{"compound": "pristine NiAl(110)", "system": "F atom (bonded to Al of the surface) of adsorbed atomic F, coverage 1.08 per nm²", "method": "r2SCAN ΔSCF on r2SCAN+rVV10 geometries", "remark": "its lab check passed, but had no case like this", "core-level F 1s binding energy (from the Fermi level, calibrated to one measured line) [eV]": 683.21}
{"compound": "gaseous Ni(CO)3(PH3)⁺", "system": "doublet, cation of: tricarbonyl(phosphine)nickel", "method": "ωB97X-D3(BJ)", "Ni-C distance (center to ligand) [Å]": 1.966, "Ni-P distance [Å]": 2.325, "smallest C-Ni-C angle [degrees]": 101, "largest C-Ni-C angle [degrees]": 126, "smallest C-Ni-P angle [degrees]": 101, "largest C-Ni-P angle [degrees]": 131}
{"compound": "the gas-phase dissociative electron attachment e⁻ + Co(CO)(NO)(PH3) → Co(CO)(NO)⁻ + PH3", "method": "PBE0-D3(BJ)//ωB97X-D3(BJ)", "remark": "not checked against measurements", "thermochemical threshold energy at 0 K [eV]": -0.34}
{"compound": "3C-SiC", "space_group": "F-43m", "system": "P interstitial defect", "method": "r2SCAN", "remark": "this charge state isn't settled", "distance from the P atom to its nearest neighbour, C (charge +1) [Å]": 1.74}
{"compound": "α-cristobalite SiO2(101) with 4.9 single silanols per nm²", "system": "band of the O-H stretch of OH bonded to Si (the higher in wavenumber of 2 such; one mode per cell) at the reacting site before the step O-SiH2I* + H2O → O-SiH2(OH)* + HI (earlier: SiH2I2 binds at O-H and loses I as HI), 1.6 nm² cell", "method": "r2SCAN+rVV10", "mean length of the stretching bonds [Å]": 0.960, "Cartesian force constant between the bond's two atoms (along the bond) [eV/Å²]": 50.4}
{"compound": "TiO2 (anatase, 8 f.u.) with Ti partially replaced by 2 La and 1 Mo", "system": "lowest arrangement found, stress-free", "method": "PBEsol", "remark": "the same calculation in r2SCAN+rVV10 missed its lab check; the rutile cell is partly reconstructed; the anatase cell is probably only metastable; the anatase cell is partly reconstructed; these methods wrongly put other TiO2 phases below rutile", "energy relative to the rutile phase [meV per formula unit]": -133.7}
{"compound": "C2H6(ads) → 2 CH3(ads) on RuAl(100) with Al termination", "method": "rev-vdW-DF2", "remark": "not checked against measurements", "reaction energy (each species adsorbed separately) [eV]": -0.29}
{"compound": "Hf0.5Zr0.5O2:Y (Pca2₁, 18.8% cation-site substitution, 4.69% of O sites vacant for charge balance)", "system": "stress-free, one quasi-random Hf13Zr13Y6O61 cell", "method": "HSE06", "remark": "not checked against measurements; the polar phase is strongly distorted; a more distorted form of the stress-free polar phase is lower", "lattice constant a [Å]": 5.247, "lattice constant b [Å]": 5.126, "lattice constant c [Å]": 5.134}
{"compound": "free-standing ZrO2 slab (parent phase: polar orthorhombic Pca21, orientation: (101), cation layers: 8)", "system": "polar axis c, at -1.5% biaxial strain, bare, faces named by its polarization as cut", "method": "HSE06 on r2SCAN+rVV10 geometries", "remark": "not checked against measurements", "energy of the equally strained crystal that it was cut from relative to the bulk monoclinic (P21/c) phase without strain [meV per cation]": 78.8}
{"compound": "interstitial Y in amorphous InGaZnO4", "system": "Fermi level at mid-gap", "method": "r2SCAN", "remark": "not checked against measurements; a learned potential made the glass", "most stable charge state [e]": 3}
{"compound": "w-AlN", "system": "Al vacancy, charge -1, spin 1, about Cs symmetry, nucleus: Al with 4 N at 1.87 to 1.90 Å, 1.87 Å from the atom with the most spin", "method": "HSE06", "remark": "the isotropic part lacks core polarization", "isotropic ²⁷Al hyperfine coupling a [MHz]": -13.8, "axial ²⁷Al hyperfine coupling b (A∥ = a + 2b) [MHz]": 0.49}
{"compound": "aqueous cleavage of the Sn-O bond of Sn(OH)3-OGa(OH)2(H2O) (a cluster model of an oxide of In, Ga, Zn or Sn, such as IGZO or ITO) by HF with H3O⁺", "system": "3 further explicit waters, etchant at 1 mol/L, its parts already together, a path on which the metal first binds the new group", "method": "ωB97M-V/SMD//B3LYP-D4", "remark": "this method missed its lab check; includes the metal's uptake of water; the metal may hold too few waters; forms with a further bridge, which can be much lower, were left out", "electronic energy of the product complex relative to the separated reactants [kJ/mol]": -190.2}
{"compound": "NbSi2(10-12) slab with one W atom substituted at the Nb site 4.1 Å below its Si-terminated surface", "method": "rev-vdW-DF2", "height of W above the clean surface's top atoms [Å]": -4.15, "displacement of W from the lattice site [Å]": 0.02, "distance from W to the nearest Si [Å]": 2.60, "Bader charge of W [e]": 0.16, "largest displacement of a host atom [Å]": 0.04}
{"compound": "HfZrO4 (hafnium zirconium oxide)", "space_group": "Pc", "system": "Pt at the Hf position, net spin 1 μB at charge -1 and 0 μB at charge -2, in a metastable form at charge -1", "method": "HSE06", "remark": "such values missed their lab check", "relaxation energy (charge -1, from the geometry of charge -2) [eV]": 1.07, "Huang Rhys factor (charge -1, from the geometry of charge -2)": 29, "effective phonon energy (charge -1, along the -1/-2 configuration coordinate) [meV]": 30, "relaxation energy (charge -2, from the geometry of charge -1) [eV]": 1.31, "Huang Rhys factor (charge -2, from the geometry of charge -1)": 37, "effective phonon energy (charge -2, along the -1/-2 configuration coordinate) [meV]": 31}
{"compound": "amorphous In-Ga-Zn oxide (In:Ga:Zn = 1:3:6)", "system": "Ga atom (bonded to 4 O; 3.53 Å from the defect) at an O vacancy (charge 0; the missing O was bonded to 1 In, 1 Ga and 2 Zn; nearest metals Ga at 1.7 Å, Zn at 1.7 Å, Zn at 1.9 Å, In at 2.8 Å and Ga at 3.5 Å)", "method": "r2SCAN", "remark": "such values missed their lab check; a learned potential made the glass", "quadrupole coupling C_Q of ⁷¹Ga [MHz]": 20.8, "field-gradient asymmetry η": 0.72}
{"compound": "gas-phase dissociation Rh(allyl)2⁻ → Rh(allyl) + allyl⁻", "method": "ωB97M-V//ωB97X-D3(BJ)", "remark": "not checked against measurements", "dissociation energy at 0 K [eV]": 3.48}
{"compound": "W(CH3)2 adsorbed on W(110)", "method": "r2SCAN+rVV10//rev-vdW-DF2", "remark": "the same calculation in rev-vdW-DF2 missed its lab check", "formation energy (against W(s), CH4(g) and H2(g)) [eV]": 0.73}
{"compound": "gaseous Hf(MeCp)(OMe)3", "method": "PBE0-D3(BJ)", "dipole moment [D]": 1.28, "HOMO energy [eV]": -6.66, "calculated HOMO-LUMO gap [eV]": 6.44, "zero-point energy [kJ/mol]": 619.2, "standard entropy at 298 K [J/(mol K)]": 580, "harmonic wavenumber of the strongest infrared band [cm-1]": 1221}
{"compound": "the gas-phase reaction Rh(EtCp)(chd) → Rh(cyclo[CH2CHCHCHCHCH]) + EtCpH", "system": "EtCpH: 1-ethylcyclopentadiene, chd: 1,3-cyclohexadiene", "method": "r2SCAN-D4//PBE0-D3(BJ)", "remark": "the same calculation in ωB97M-V missed its lab check on main-group barriers; the saddle lies below the separated products", "activation enthalpy at 298 K (one step) [kJ/mol]": 260.8}
{"compound": "surface reaction SiF(ads) + H(ads) → HF(ads) + Si(ads) on Ni-terminated δ-Ni2Si(100) (lattice parameters b < a < c)", "method": "harmonic transition-state theory on RPBE//rev-vdW-DF2", "log10 of the forward rate constant in s⁻¹ (200 °C, per site at unit coverages)": -8.4, "log10 of the forward rate constant in s⁻¹ (300 °C, per site at unit coverages)": -4.7, "log10 of the forward rate constant in s⁻¹ (400 °C, per site at unit coverages)": -2.1}
{"compound": "CF3CO on Rh(211)", "method": "rev-vdW-DF2", "net Bader charge on the adsorbate [e]": -0.58, "work function change on adsorption (one adsorbate per 1.07 nm²) [eV]": 0.42, "highest harmonic wavenumber of the adsorbate [cm-1]": 1191}
{"compound": "gas-phase dissociation AlF3(py)⁻ → AlF3⁻ + pyridine", "system": "py: pyridine", "method": "ωB97M-V//ωB97X-D3(BJ)", "remark": "not checked against measurements", "dissociation energy at 0 K [eV]": 2.13}
{"compound": "a 3-layer stack of WSe2 in AbA CaC AcA stacking", "system": "sites lettered from the bottom, anions in capitals", "method": "rev-vdW-DF2", "remark": "not checked against measurements", "spacing between the facing atomic planes of layers 1 and 2 (from the bottom) [Å]": 3.184, "spacing between the facing atomic planes of layers 2 and 3 (from the bottom) [Å]": 3.175}
{"compound": "YNiGe (yttrium nickel germanide)", "space_group": "Pnma", "system": "r2SCAN structure, axes b < a < c", "method": "PBEsol", "product ρλ of resistivity and mean free path (constant mean free path, along a) [×10⁻¹⁶ Ω m²]": 19.0, "product ρλ of resistivity and mean free path (constant mean free path, along b) [×10⁻¹⁶ Ω m²]": 11.2, "product ρλ of resistivity and mean free path (constant mean free path, along c) [×10⁻¹⁶ Ω m²]": 21.9, "product ρλ of resistivity and mean free path (constant mean free path, from the conductivity's mean over directions) [×10⁻¹⁶ Ω m²]": 16.0}
{"compound": "gaseous WO2Cl2", "system": "name: dichlorodioxotungsten", "method": "PBE0-D3(BJ)//ωB97X-D3(BJ)", "remark": "not checked against measurements", "vertical ionization energy [eV]": 11.57, "adiabatic ionization energy [eV]": 11.31, "vertical electron affinity [eV]": 1.56, "adiabatic electron affinity [eV]": 2.14, "anion vertical detachment energy [eV]": 2.86}
{"compound": "wurtzite-phase Al0.67Sc0.33N(0001) layer between two aluminum (111) contacts held at the same potential", "system": "8 cation planes thick, ordered alloy with zigzag chains of the rarer cation, fcc Al strained to fit the film, abrupt single-domain model, with 1 N added for each outermost cation at its top interface, polarized away from the top interface, at the interface that the polarization points toward", "method": "r2SCAN+rVV10", "remark": "not checked against measurements; an electrode reconstructed", "distance from the film's outermost cations to the electrode's first plane [Å]": 2.71, "buckling of the electrode's first plane [Å]": 0.07, "Bader charge of the nearer half of the electrode [e/nm²]": -2.78, "mean Bader charge of the film's outermost N [e]": -2.24, "greatest height of the film's N beyond its outermost cations [Å]": -0.50}
{"compound": "amorphous In-Ga-Zn oxide (In:Ga:Zn = 4:2:3)", "system": "O atom (bonded to 2 In and 2 Zn; 3.84 Å from the defect) at interstitial H (charge -1; as a hydroxyl; nearest metals Zn at 2.3 Å, Ga at 2.5 Å, Zn at 2.6 Å, In at 2.8 Å and Zn at 2.9 Å)", "method": "r2SCAN", "remark": "not checked against measurements; a learned potential made the glass; it may ionize in a larger cell; metals trap two of the electrons, and in HSE06 such forms are almost never as stable as charge +1; includes a lasting rearrangement of the glass; without the cell's charged background, about 0.2 eV higher per unit of positive charge; with the core hole its sign may differ", "initial-state O 1s binding-energy shift (relative to its element's mean in the defect-free film) [eV]": 0.26, "initial-state O 1s binding-energy shift (relative to the same atom without the defect) [eV]": 0.00}
{"compound": "reaction GeBr3(g) + e⁻ → GeBr2⁺(g) + Br(g) + 2e⁻", "method": "ωB97M-V//ωB97X-D3(BJ)", "remark": "not checked against measurements", "thermochemical threshold energy at 0 K [eV]": 11.01}
{"compound": "Pt in place of one Ir atom 4.6 Å below the stepped Ir(211) surface", "method": "rev-vdW-DF2", "remark": "this method missed its lab check on pure metals", "substitution energy (Pt taken from solid Pt, Ir returned to solid Ir) [eV]": 0.26}
{"compound": "single Mo adatom on Ta(110) with Ga in a quarter of its top layer", "method": "r2SCAN+rVV10", "remark": "the added element's arrangement is assumed", "distance to the nearest Ta atom (at the easiest hop's saddle) [Å]": 2.41, "height above the clean surface's outermost atom (at the easiest hop's saddle) [Å]": 1.78, "Bader charge (at the easiest hop's saddle) [e]": -0.34, "magnitude of its Hirshfeld spin moment (at the easiest hop's saddle) [μB]": 1.00}
{"compound": "amorphous In-Ga-Zn oxide (In:Ga:Zn = 1:1:4)", "system": "O atom (neighbours Zn at 1.92 Å (which has 4 O), Zn at 2.00 Å (4 O), Zn at 2.01 Å (4 O), Zn at 2.05 Å (4 O); 2.42 Å from the defect) at an O vacancy (charge +2; the missing O was bonded to 1 Ga and 3 Zn; nearest metals Zn at 2.2 Å, Zn at 2.4 Å, Ga at 2.4 Å, Zn at 2.6 Å and Ga at 3.1 Å), 1 eV broadening, energy scale calibrated to ZnO's measured peak", "method": "r2SCAN with half a core hole", "remark": "such values missed their lab check; a learned potential made the glass", "peak energy of the O K-edge absorption (5th of 5 peaks) [eV]": 545.2}
{"compound": "bare Mo(110)", "system": "H2 adsorbed on a full inhibitor layer of chlorotrimethylsilane (bound by SiMe3Cl → SiC3H9* + Cl*; 2.0 per nm²), 1.54 nm² cell", "method": "rev-vdW-DF2//r2SCAN+rVV10", "remark": "r2SCAN+rVV10 missed its lab check on layers' densities and losses", "molecular adsorption energy (negative if bound) [eV]": -0.08}